- CaPt3Ga2 in P6/mmm, (10-10) surface, ending in Ga over 2 Pt and, on the other side, ending in CaPt over Ga: r²SCAN surface energy averaged over both terminations 1.51 J/m2, isotropic part of the mean tensile surface stress 1.2 N/m
- Cs9 O3 Tl4(110) slab in I23, terminated by Cs over Cs, O (out of CsO) and 2 Cs and, on the other side, terminated by Cs (out of CsO) over Tl, Cs, TlO and Cs₂Tl₄: r²SCAN surface energy averaged over both terminations 0.20 J/m2, isotropic part of the mean tensile surface stress 0.1 N/m
- Cu3Au-type NbIr₃(100) slab, terminated by NbIr over 2 Ir and, on the other side, terminated by 2 Ir over NbIr: r²SCAN surface energy averaged over both terminations 3.41 J/m2, isotropic part of the mean tensile surface stress 3.4 N/m
- Al2 Pt2 Sr1(001) slab in I4/mmm, terminated by Pt over 2 Al and, on the other side, terminated by Sr over Pt: r²SCAN surface energy averaged over both terminations 1.17 J/m2, isotropic part of the mean tensile surface stress 0.7 N/m
- Ag1 Cr8 Mn3 S16(101̄4) slab in R3m, terminated by Mn (out of AgMn) over 4 S and 4 Cr and, on the other side, terminated by Ag (out of AgMn) over 4 S and Cr₄S₄: r²SCAN surface energy averaged over both terminations 0.76 J/m2, isotropic part of the mean tensile surface stress 0.0 N/m
- Co7 Ni1(111) slab in Fm3̄m, terminated by 4 Co over Co₃Ni and, on the other side, terminated by Co₃Ni over 4 Co: r²SCAN surface energy averaged over both terminations 2.30 J/m2, isotropic part of the mean tensile surface stress 2.6 N/m
- As1 Cd1 Sb1 Sn1(001) slab in Cc, terminated by a half layer of SbAs over CdSn: r2SCAN+rVV10 surface energy averaged over both terminations 0.66 J/m2, isotropic part of the mean tensile surface stress 0.9 N/m
- TaV4W in F-43m, (100) surface, ending in half a plane of V over Ta and, on the other side, ending in half a plane of V over W: r²SCAN surface energy averaged over both terminations 3.44 J/m2, isotropic part of the mean tensile surface stress 4.4 N/m
- Cu2HgIn2S5 in Cm, (20-1) surface, ending in half a plane of Cu over S and Cu and, on the other side, ending in half a plane of Cu over S: r²SCAN surface energy averaged over both terminations 0.44 J/m2, isotropic part of the mean tensile surface stress -0.3 N/m
- Bi3 O7 Pd1(111) slab in C222₁, terminated by O over Pd and, on the other side, terminated by O over O and Bi: r²SCAN surface energy averaged over both terminations 0.65 J/m2, isotropic part of the mean tensile surface stress 0.1 N/m
- Ni3 Sc2 Si1(0001) slab in P6₃/mmc, terminated by a half layer of Sc over Si and, on the other side, terminated by a half layer of Sc over 3 Ni: r²SCAN surface energy averaged over both terminations 2.03 J/m2, isotropic part of the mean tensile surface stress 2.0 N/m
- Sr8Rh5 in Pm-3m, (100) surface, ending in half a plane of Rh over 4 Sr: r²SCAN surface energy averaged over both terminations 0.70 J/m2, isotropic part of the mean tensile surface stress -1.0 N/m
- C2 N7 Pt1 Sr6(110) slab in P2₁2₁2, terminated by Sr over N, Sr, N and 2 N and, on the other side, terminated by 2 Sr over N, C, Sr, N, 2 N, N, Sr, C, N, 2 Sr, Sr, N, Sr, N and N: r²SCAN surface energy averaged over both terminations 0.76 J/m2, isotropic part of the mean tensile surface stress 0.3 N/m
- Zr2FeNiIr2Al2 in P-4m2, (001) surface, ending in NiIr over ZrAl and, on the other side, ending in ZrAl over FeIr: r²SCAN surface energy averaged over both terminations 2.42 J/m2, isotropic part of the mean tensile surface stress 3.0 N/m
- NiPt2 in I4/mmm, (101) surface, ending in Pt over Pt and, on the other side, ending in Ni over Pt: r²SCAN surface energy averaged over both terminations 2.09 J/m2, isotropic part of the mean tensile surface stress 1.9 N/m
- Ce3 Cl1 Ga4(101) slab in I4/mcm, terminated by Ga over CeGa and, on the other side, terminated by Cl over Ga: r²SCAN surface energy averaged over both terminations 1.08 J/m2, isotropic part of the mean tensile surface stress 0.9 N/m
- Al1 Ni2 Ta1(100) slab in Fm3̄m, terminated by TaAl over 2 Ni and, on the other side, terminated by 2 Ni over TaAl: r²SCAN surface energy averaged over both terminations 2.77 J/m2, isotropic part of the mean tensile surface stress 3.4 N/m
- Mg1 S4 Zn3(110) slab in I4̄2m, terminated by Zn₂S₂ over MgZnS₂ and, on the other side, terminated by MgZnS₂ over Zn₂S₂: r²SCAN surface energy averaged over both terminations 0.58 J/m2, isotropic part of the mean tensile surface stress 0.2 N/m
- MnRhGe in Ima2, (011) surface, ending in half a plane of Mn over Mn and Mn and, on the other side, ending in half a plane of Mn over 2 Ge: r²SCAN surface energy averaged over both terminations 1.75 J/m2, isotropic part of the mean tensile surface stress 1.8 N/m
- Cr1 Si3 Ti4(110) slab in I4/mcm, terminated by 2 Ti over Si and, on the other side, terminated by Cr₂Si₂ over 2 Ti: r²SCAN surface energy averaged over both terminations 2.31 J/m2, isotropic part of the mean tensile surface stress 1.0 N/m
- La1 Mg2 Ni2(100) slab in C2/m, terminated by La over Mg and, on the other side, terminated by Mg over Ni: r²SCAN surface energy averaged over both terminations 0.99 J/m2, isotropic part of the mean tensile surface stress 0.3 N/m
- Th6Mn23-type Zr₆Fe₂₃(111) slab, terminated by Fe over 3 Fe and, on the other side, terminated by 3 Fe over 3 Zr: r²SCAN surface energy averaged over both terminations 2.34 J/m2, isotropic part of the mean tensile surface stress 2.0 N/m
- Cu2 La1 Mg1(0001) slab in P6₃/mmc, terminated by La over Cu and, on the other side, terminated by Cu over Mg: r²SCAN surface energy averaged over both terminations 0.92 J/m2, isotropic part of the mean tensile surface stress 1.0 N/m
- MnFe3B4 in Pmm2, (111) surface, ending in 2 B over 2 Fe and, on the other side, ending in 2 B over MnFe: r²SCAN surface energy averaged over both terminations 2.23 J/m2, isotropic part of the mean tensile surface stress 4.2 N/m
- Sr4Zn3Al in Pmm2, (001) surface, ending in Sr over Al and, on the other side, ending in Sr over Zn, Zn, Sr and Sr: r²SCAN surface energy averaged over both terminations 0.40 J/m2, isotropic part of the mean tensile surface stress 0.6 N/m
- Au2 In1 Pd1(100) slab in P4/mmm, terminated by AuIn over AuPd and, on the other side, terminated by AuPd over AuIn: r²SCAN surface energy averaged over both terminations 1.12 J/m2, isotropic part of the mean tensile surface stress 2.1 N/m
- In1 Ni4 Tm1(111) slab in F4̄3m, terminated by In over Ni and, on the other side, terminated by 3 Ni over Tm: r²SCAN surface energy averaged over both terminations 1.82 J/m2, isotropic part of the mean tensile surface stress 1.2 N/m
- C1 La2 P1(001) slab in P1, terminated by a half layer of La over C and, on the other side, terminated by a half layer of La over P: r²SCAN surface energy averaged over both terminations 1.00 J/m2, isotropic part of the mean tensile surface stress 0.9 N/m
- GeSi7O16 in P3121, (01-11) surface, ending in 3 O over O and, on the other side, ending in 4 O over Ge2Si10O16: r²SCAN surface energy averaged over both terminations 1.19 J/m2, occupied surface-state energy referenced to the valence band top 2.98 eV, energy of the lowest unoccupied surface state below the CBM 0.63 eV, isotropic part of the mean tensile surface stress 0.8 N/m
- Mn2 Nd1 Si2(101) slab in I4/mmm, terminated by Nd over Mn and, on the other side, terminated by Mn over Si: r²SCAN surface energy averaged over both terminations 1.66 J/m2, isotropic part of the mean tensile surface stress 0.4 N/m
- Ge3 Se4(100) slab in C2/m, terminated by Ge over 2 Se and, on the other side, terminated by 2 Se over Ge: r²SCAN surface energy averaged over both terminations 0.11 J/m2, isotropic part of the mean tensile surface stress 1.0 N/m
- Al1 Cu1 S1 Se1(110) slab in Cc, terminated by Cu over Se and Cu and, on the other side, terminated by Se over Al: r²SCAN surface energy averaged over both terminations 0.52 J/m2, isotropic part of the mean tensile surface stress 0.2 N/m